First-principles data

Task: estimate the r2SCAN+rVV10 result for orthorhombic RbNa2As (space group Pmmn).
Answer: ΔE_hull 13 meV per atom, cohesion energy 2.04 eV per atom and calculated density 2.76 g/cm3

Q: What does r2SCAN shifted to the HSE06 gap give for Rb3Ba2RhO6 (space group C2/m)?
A: The theoretical energy difference ΔE (absorption onset minus band gap) is 0.12 eV, the energy at which direct absorption first reaches 10 per micrometre is 1.66 eV, the direct contribution to the absorption coefficient at 589 nm is 0.00 per μm and the ideal solar cell efficiency for a 0.5 μm thick absorber with direct absorption only is 18.3 %.

Q: What does r2SCAN shifted to the HSE06 gap give for rhombohedral K3La3ZrO8 (space group R-3m)?
A: The energy at which direct absorption first reaches 1 per micrometre is 5.07 eV, the theoretical energy difference ΔE (absorption onset minus band gap) is 0.06 eV, the energy at which direct absorption first reaches 10 per micrometre is 5.69 eV, the direct contribution to the absorption coefficient at 589 nm is 0.00 per μm and the ideal solar cell efficiency for a 0.5 μm thick absorber with direct absorption only is 0.0 %.

Task: estimate the r2SCAN+rVV10 result for monoclinic KSr2ScCl8 (space group P2/m).
Answer: ΔE_hull 73 meV per atom, cohesion energy 4.25 eV per atom and calculated density 2.51 g/cm3

Task: estimate the r2SCAN result for orthorhombic KCuHfF7 (space group Cmcm).
Answer: conduction-band effective mass 10.00 mₑ

Q: What does r2SCAN shifted to the HSE06 gap give for triclinic Li6CuB4O10 (space group P1)?
A: The energy at which direct absorption first reaches 1 per micrometre is 4.70 eV, the theoretical energy difference ΔE (absorption onset minus band gap) is 0.46 eV, the energy at which direct absorption first reaches 10 per micrometre is 5.41 eV, the direct contribution to the absorption coefficient at 589 nm is 0.00 per μm and the ideal solar cell efficiency for a 0.5 μm thick absorber with direct absorption only is 0.0 %.

Q: What does HSE06 give for K3La2NdTe6 (space group C2/m) (remark: 4f levels left out)?
A: The theoretical min. direct gap is 2.52 eV, the theoretical band gap including spin-orbit coupling is 1.83 eV and the theoretical smallest direct gap including spin–orbit coupling (SOC) is 2.40 eV.

Q: What does r2SCAN give for monoclinic La2Rh2In3 (space group C2/m)?
A: The Rh–In nearest-neighbor distance is 2.78 Å and the La–Rh nearest-neighbor distance is 2.81 Å.

Q: What does r2SCAN give for tetragonal PdCuZnAl (space group P4mm)?
A: The colour parameter L* is 88, the CIELAB a* is -1, the CIELAB b* is 31 and the CIELAB chroma is 31.

Task: estimate the r2SCAN shifted to the HSE06 gap result for tetragonal strontium dichromate (space group P4_2/nmc).
Answer: energy at which direct absorption first reaches 1 per micrometre 3.97 eV, theoretical energy difference ΔE (absorption onset minus band gap) 0.05 eV, energy at which direct absorption first reaches 10 per micrometre 4.11 eV, direct contribution to the absorption coefficient at 589 nm 0.00 per μm and ideal solar cell efficiency for a 0.5 μm thick absorber with direct absorption only 0.0 %

Q: What does r2SCAN+rVV10 give for orthorhombic LiHgSeI (space group Pmma)?
A: The theoretical bandgap is 2.53 eV.

Task: estimate the r2SCAN result for the 119Sn Mössbauer spectrum of ZrCoSn (space group F-43m).
Answer: chemical isomer shift of tin relative to SnO2 or CaSnO3 1.54 mm/s, quadrupole splitting ΔEQ of Sn 0.04 mm/s, tin electric field gradient (Vzz) -0.43 ×10²¹ V/m² and quadrupole asymmetry parameter for tin 0.00

Q: What does r2SCAN give for tetragonal Ti2ZnSn (space group I4/mmm)?
A: The V/N is 17.0 Å^3/atom.

Task: estimate the r2SCAN result for rhombohedral Li2PaPt2 (space group R-3m).
Answer: nearest-neighbour spacing d(Li–Li) 2.43 Å, Li–Pt nearest-neighbor distance 2.57 Å and Pa–Pt nearest-neighbor distance 2.85 Å

Task: estimate the r2SCAN shifted to the HSE06 gap result for Sr7Y6SeF30 (space group R-3).
Answer: long-wavelength limit of the optical refractive index n∞ 1.62, ion-clamped dielectric constant 2.62, n(589 nm) 1.64, double refraction at long wavelengths 0.005, birefringence value (Δn) at λ = 589 nm 0.005 and V-number 58

Task: estimate the r2SCAN result for monoclinic Pd8AuTe2 (space group C2/m).
Answer: ρλ along the worst axis 19.7 ×10⁻¹⁶ Ω m²